Relaxed structures from a DFT study of SiHCl3 adsorbed on Si-terminated MnP-type RhSi(011) (axes b < a < c) precovered with 3.8 CH2CHCH2 per nm²

They can include metastable forms and reference structures, such as a clean host or a free molecule. Learned potentials proposed many of the starting structures, and made any amorphous part.

A slab (C18Cl3H31Rh48Si49), relaxed in rev-vdW-DF2 with the first 48 atoms held:
149
Lattice="13.2151 0 0 -5.5688 11.9845 0 0 0 27.5" pbc="T T F"
Si 12.645 1.027 6
Si 5.431 1.414 6
Si 7.949 4.023 6
Si 0.735 4.41 6
Si 3.253 7.019 6
Si 9.255 7.406 6
Si -1.443 10.016 6
Si 4.559 10.403 6
Rh 10.353 0.718 6.726
Rh 1.421 2.201 6.726
Rh 5.657 3.714 6.726
Rh 9.94 5.197 6.726
Rh 0.961 6.71 6.726
Rh 5.244 8.194 6.726
Rh -3.735 9.707 6.726
Rh 0.548 11.19 6.726
Rh 3.475 0.243 6.992
Rh 7.711 1.756 6.992
Rh -1.221 3.239 6.992
Rh 3.015 4.752 6.992
Rh 7.298 6.235 6.992
Rh -1.681 7.748 6.992
Rh 2.602 9.231 6.992
Rh 6.838 10.744 6.992
Si 3.701 2.543 7.718
Si 9.702 2.93 7.718
Si -0.995 5.539 7.718
Si 5.006 5.926 7.718
Si 7.524 8.535 7.718
Si 0.31 8.922 7.718
Si 2.828 11.531 7.718
Si -4.386 11.918 7.718
Si 0.161 2.173 8.795
Si 6.162 2.559 8.795
Si 8.68 5.169 8.795
Si 1.466 5.556 8.795
Si 3.984 8.165 8.795
Si -3.23 8.552 8.795
Si -0.712 11.161 8.795
Si 5.289 11.548 8.795
Rh 6.848 0.35 9.521
Rh 11.084 1.863 9.521
Rh 2.152 3.346 9.521
Rh 6.388 4.859 9.521
Rh -2.544 6.343 9.521
Rh 1.692 7.856 9.521
Rh 5.975 9.339 9.521
Rh -3.004 10.852 9.521
Rh 4.235 1.401 9.721
Rh 3.757 5.94 9.746
Rh 8.066 7.388 9.705
Rh -0.949 8.93 9.72
Rh 3.376 10.402 9.742
Rh 7.564 11.926 9.716
Rh 8.455 2.978 9.756
Rh -0.453 4.415 9.767
Si 5.789 7.061 10.446
Si 9.093 0.752 10.451
Si 1.944 1.08 10.484
Si 4.464 3.67 10.537
Si 10.467 4.077 10.537
Si -0.269 6.707 10.518
Si 8.253 9.715 10.453
Si 1.057 10.081 10.469
Si 5.629 0.471 11.711
Si 11.634 0.811 11.697
Si 0.897 3.398 11.703
Si 6.909 3.763 11.704
Si 9.474 6.379 11.667
Si 2.179 6.743 11.655
Si 4.767 9.357 11.668
Si -2.453 9.826 11.72
Rh 2.991 4.511 12.146
Rh 3.296 0.191 12.214
Rh 7.714 1.535 12.197
Rh 7.094 6.144 12.175
Rh -1.663 7.598 12.197
Rh 2.4 9.121 12.157
Rh 6.835 10.544 12.172
Rh -1.439 3.157 12.277
Rh 0.659 1.125 12.435
Rh 4.419 7.106 12.396
Rh 8.832 8.566 12.382
Rh -0.195 10.17 12.447
Rh 4.124 11.498 12.391
Rh 9.137 4.112 12.594
Rh 0.289 5.544 12.608
Rh 5.01 2.628 12.717
Si 9.893 1.889 13.24
Si 6.569 8.302 13.172
Si 1.855 11.277 13.217
Si 2.643 2.3 13.294
Si 5.122 4.996 13.258
Si -2 5.41 13.27
Si 0.487 8.02 13.262
Si -4.208 10.904 13.271
H 2.277 5.889 14.473
H 5.133 0.504 14.629
C 8.085 4.661 14.634
H 7.672 5.673 14.592
H 0.915 3.876 14.744
C 1.219 6.01 14.719
C 4.734 7.267 14.66
C 4.072 11.71 14.652
C 5.432 1.544 14.783
H 7.376 3.843 14.775
C 0.457 4.856 14.848
H 4.822 10.921 14.768
C 9.427 4.509 14.937
H 3.743 7.691 14.857
C 10.097 1.102 15.002
H 6.493 1.726 14.959
C 10.39 5.638 15
C 4.907 5.812 15.017
H 9.887 6.617 14.976
C 5.882 8.183 14.962
C 2.658 11.325 14.989
C 4.506 2.506 15.125
C 0.775 7.398 15.063
C 3.026 2.293 15.19
H -1.918 10.254 15.23
C -4.067 10.73 15.189
H 11.167 1.145 15.262
H 9.783 3.549 15.311
H 5.565 9.174 15.321
H -0.481 4.878 15.395
H 2.598 10.307 15.41
H 4.886 3.453 15.511
H 3.995 5.4 15.477
H 2.77 1.318 15.627
H -0.183 7.41 15.605
H 1.528 7.966 15.631
C -2.891 9.931 15.627
H 8.207 10.287 15.558
H -4.013 11.763 15.578
H 7.746 0.053 15.677
H 5.755 5.643 15.703
H 6.614 7.763 15.672
H 9.494 1.572 15.796
H 2.527 3.082 15.769
H -2.175 5.596 15.885
C -2.937 8.853 16.419
H -0.052 11.01 16.494
H -2.033 8.306 16.695
H -3.881 8.488 16.834
Si -0.127 11.328 17.932
Cl 3.663 0.242 18.381
Cl 6.964 0.626 18.428
Cl 0.079 9.601 19.008

A slab (C18Cl3H31Rh48Si49), relaxed in rev-vdW-DF2 with the first 48 atoms held:
149
Lattice="13.2151 0 0 -5.5688 11.9845 0 0 0 27.5" pbc="T T F"
Si 12.645 1.027 6
Si 5.431 1.414 6
Si 7.949 4.023 6
Si 0.735 4.41 6
Si 3.253 7.019 6
Si 9.255 7.406 6
Si -1.443 10.016 6
Si 4.559 10.403 6
Rh 10.353 0.718 6.726
Rh 1.421 2.201 6.726
Rh 5.657 3.714 6.726
Rh 9.94 5.197 6.726
Rh 0.961 6.71 6.726
Rh 5.244 8.194 6.726
Rh -3.735 9.707 6.726
Rh 0.548 11.19 6.726
Rh 3.475 0.243 6.992
Rh 7.711 1.756 6.992
Rh -1.221 3.239 6.992
Rh 3.015 4.752 6.992
Rh 7.298 6.235 6.992
Rh -1.681 7.748 6.992
Rh 2.602 9.231 6.992
Rh 6.838 10.744 6.992
Si 3.701 2.543 7.718
Si 9.702 2.93 7.718
Si -0.995 5.539 7.718
Si 5.006 5.926 7.718
Si 7.524 8.535 7.718
Si 0.31 8.922 7.718
Si 2.828 11.531 7.718
Si -4.386 11.918 7.718
Si 0.161 2.173 8.795
Si 6.162 2.559 8.795
Si 8.68 5.169 8.795
Si 1.466 5.556 8.795
Si 3.984 8.165 8.795
Si -3.23 8.552 8.795
Si -0.712 11.161 8.795
Si 5.289 11.548 8.795
Rh 6.848 0.35 9.521
Rh 11.084 1.863 9.521
Rh 2.152 3.346 9.521
Rh 6.388 4.859 9.521
Rh -2.544 6.343 9.521
Rh 1.692 7.856 9.521
Rh 5.975 9.339 9.521
Rh -3.004 10.852 9.521
Rh 4.236 1.395 9.718
Rh 8.455 2.963 9.741
Rh 3.74 5.915 9.703
Rh 8.059 7.386 9.707
Rh -0.951 8.923 9.733
Rh 3.38 10.405 9.742
Rh 7.562 11.923 9.711
Rh -0.455 4.415 9.769
Si 5.759 7.078 10.431
Si 9.099 0.748 10.456
Si 1.94 1.079 10.479
Si 4.449 3.671 10.505
Si -0.267 6.701 10.549
Si 8.25 9.71 10.46
Si 1.062 10.076 10.466
Si 10.457 4.081 10.554
Si 6.971 3.747 11.65
Si 5.643 0.456 11.711
Si 11.642 0.814 11.695
Si 0.916 3.409 11.714
Si 9.494 6.373 11.673
Si 2.206 6.768 11.666
Si 4.793 9.36 11.686
Si -2.442 9.805 11.724
Rh 3.305 0.183 12.203
Rh 7.728 1.532 12.203
Rh 3.009 4.531 12.164
Rh 7.097 6.153 12.16
Rh -1.657 7.58 12.247
Rh 2.424 9.139 12.16
Rh 6.856 10.553 12.183
Rh -1.42 3.169 12.288
Rh 0.672 1.128 12.44
Rh 4.474 7.129 12.375
Rh 8.827 8.559 12.39
Rh -0.183 10.163 12.448
Rh 4.134 11.497 12.398
Rh 9.127 4.122 12.615
Rh 0.322 5.558 12.634
Rh 5.022 2.612 12.669
Si 5.191 4.982 12.997
Si 6.549 8.308 13.231
Si 1.865 11.276 13.232
Si 9.914 1.91 13.254
Si 2.658 2.295 13.285
Si -1.968 5.37 13.319
Si 0.526 8.02 13.272
Si -4.183 10.896 13.275
H 8.445 6.125 14.446
H 2.359 5.889 14.53
C 4.074 11.684 14.646
H 5.205 0.607 14.73
H 7.224 4.027 14.69
C 9.01 5.218 14.694
C 5.483 1.662 14.802
H 0.874 3.932 14.827
C 8.308 4.031 14.822
C 1.302 6.048 14.771
H 4.766 10.842 14.771
H 6.541 1.88 14.943
C 0.48 4.942 14.919
C 10.198 1.046 14.963
C 2.643 11.384 15.01
H 11.294 1.011 15.068
C 4.534 2.616 15.102
C 10.443 5.405 15.072
C 0.884 7.451 15.077
C 3.066 2.355 15.179
C 6.303 8.333 15.166
C -3.964 10.775 15.191
H -1.785 10.456 15.293
H 8.737 3.2 15.382
H 4.876 3.609 15.404
H 4.135 8.087 15.38
H -0.451 5.043 15.472
H 6.247 9.395 15.459
H 2.541 10.4 15.494
H -3.942 11.829 15.522
H 7.755 0.172 15.648
H 2.856 1.376 15.634
H -2.594 6.345 15.615
C 5.093 7.586 15.576
H 7.223 7.907 15.604
H 1.668 8.04 15.574
H 8.342 10.316 15.61
H 2.541 3.136 15.745
H 10.8 4.547 15.665
H -0.046 7.487 15.667
C -2.745 10.06 15.654
H 9.753 1.525 15.851
H 0.099 1.591 15.99
C 5.077 6.345 16.094
H 6.006 5.813 16.321
H 4.139 5.849 16.354
C -2.745 8.982 16.446
H -1.814 8.505 16.759
H -3.675 8.553 16.829
Si -0.216 1.449 17.429
Cl 6.508 11.64 17.782
Cl 11.75 2.975 17.992
Cl 1.503 1.544 18.529

A slab (C18Cl3H31Rh48Si49), relaxed in rev-vdW-DF2 with the first 48 atoms held:
149
Lattice="13.2151 0 0 -5.5688 11.9845 0 0 0 27.5" pbc="T T F"
Si 12.645 1.027 6
Si 5.431 1.414 6
Si 7.949 4.023 6
Si 0.735 4.41 6
Si 3.253 7.019 6
Si 9.255 7.406 6
Si -1.443 10.016 6
Si 4.559 10.403 6
Rh 10.353 0.718 6.726
Rh 1.421 2.201 6.726
Rh 5.657 3.714 6.726
Rh 9.94 5.197 6.726
Rh 0.961 6.71 6.726
Rh 5.244 8.194 6.726
Rh -3.735 9.707 6.726
Rh 0.548 11.19 6.726
Rh 3.475 0.243 6.992
Rh 7.711 1.756 6.992
Rh -1.221 3.239 6.992
Rh 3.015 4.752 6.992
Rh 7.298 6.235 6.992
Rh -1.681 7.748 6.992
Rh 2.602 9.231 6.992
Rh 6.838 10.744 6.992
Si 3.701 2.543 7.718
Si 9.702 2.93 7.718
Si -0.995 5.539 7.718
Si 5.006 5.926 7.718
Si 7.524 8.535 7.718
Si 0.31 8.922 7.718
Si 2.828 11.531 7.718
Si -4.386 11.918 7.718
Si 0.161 2.173 8.795
Si 6.162 2.559 8.795
Si 8.68 5.169 8.795
Si 1.466 5.556 8.795
Si 3.984 8.165 8.795
Si -3.23 8.552 8.795
Si -0.712 11.161 8.795
Si 5.289 11.548 8.795
Rh 6.848 0.35 9.521
Rh 11.084 1.863 9.521
Rh 2.152 3.346 9.521
Rh 6.388 4.859 9.521
Rh -2.544 6.343 9.521
Rh 1.692 7.856 9.521
Rh 5.975 9.339 9.521
Rh -3.004 10.852 9.521
Rh 4.234 1.395 9.719
Rh 3.744 5.919 9.703
Rh 8.058 7.386 9.717
Rh -0.949 8.928 9.722
Rh 3.377 10.401 9.74
Rh 7.561 11.924 9.71
Rh 8.459 2.972 9.753
Rh -0.454 4.414 9.769
Si 5.762 7.075 10.45
Si 9.103 0.744 10.45
Si 1.937 1.079 10.484
Si 4.445 3.67 10.494
Si 10.468 4.077 10.548
Si -0.26 6.704 10.53
Si 8.247 9.713 10.461
Si 1.062 10.075 10.469
Si 5.631 0.454 11.709
Si 11.637 0.815 11.701
Si 0.901 3.4 11.711
Si 6.97 3.739 11.653
Si 9.484 6.388 11.674
Si 2.202 6.769 11.666
Si 4.787 9.362 11.684
Si -2.45 9.818 11.721
Rh 2.987 4.529 12.145
Rh 3.299 0.188 12.211
Rh 7.716 1.524 12.186
Rh 7.1 6.151 12.193
Rh -1.653 7.598 12.209
Rh 2.417 9.133 12.164
Rh 6.849 10.558 12.182
Rh -1.432 3.163 12.292
Rh 0.666 1.129 12.446
Rh 4.474 7.133 12.393
Rh 8.821 8.567 12.396
Rh -0.189 10.164 12.448
Rh 4.122 11.497 12.399
Rh 9.147 4.121 12.612
Rh 0.308 5.553 12.62
Rh 5.01 2.61 12.662
Si 5.151 4.97 12.951
Si 9.889 1.891 13.238
Si 6.542 8.325 13.24
Si 1.853 11.277 13.23
Si 2.652 2.296 13.289
Si -1.985 5.414 13.287
Si 0.516 8.019 13.271
Si -4.188 10.902 13.281
H 2.327 5.895 14.52
C 8.062 4.697 14.647
H 7.647 5.708 14.612
H 5.216 0.631 14.743
C 1.262 6.023 14.748
C 4.039 11.703 14.668
C 5.493 1.687 14.802
H 0.917 3.895 14.762
H 7.349 3.884 14.788
H 4.765 10.889 14.786
H 6.553 1.902 14.938
C 9.405 4.531 14.943
C 0.478 4.884 14.87
C 10.104 1.084 14.987
C 10.386 5.648 15.01
H 9.898 6.635 14.985
C 2.617 11.358 15.014
C 4.543 2.643 15.092
C 0.817 7.414 15.076
H 11.188 1.092 15.177
C 3.076 2.377 15.18
C 6.282 8.368 15.172
C -3.964 10.79 15.197
H 9.749 3.569 15.323
H 4.098 8.226 15.321
H -1.8 10.369 15.273
H 4.883 3.641 15.385
H -0.462 4.925 15.413
H 6.279 9.433 15.461
H 2.535 10.354 15.461
H -3.892 11.844 15.52
H 2.875 1.403 15.649
H -0.135 7.429 15.629
C 5.024 7.691 15.57
H 7.169 7.897 15.629
H 1.576 7.996 15.618
H 8.327 10.374 15.629
H 7.707 0.113 15.675
H 2.554 3.161 15.743
C -2.772 10.023 15.651
H 9.567 1.573 15.817
H 0.098 1.654 15.926
H -2.187 5.593 15.9
C 4.931 6.478 16.141
H 5.824 5.912 16.424
H 3.963 6.035 16.382
C -2.813 8.952 16.453
H -1.904 8.428 16.752
H -3.757 8.573 16.853
Si -0.242 1.599 17.366
Cl 11.677 3.128 17.805
Cl 6.521 11.793 17.815
Cl 1.448 1.812 18.495
